{"formula": "Al3B3N3SbP2", "sg": "#157", "xc": "r²SCAN", "volume [Å³ per atom]": 12}
{"formula": "Ti2W2Co2NiPt", "sg": "Cmmm", "xc": "r²SCAN", "volume [Å³ per atom]": 13}
{"formula": "Pb8Se3TeS4", "sg": "#6", "xc": "PBEsol", "volume [Å³ per atom]": 28}
{"formula": "RuPd7Pt", "sg": "#44", "xc": "PET-OMat-S (machine-learned potential)", "volume [Å³ per atom]": 15}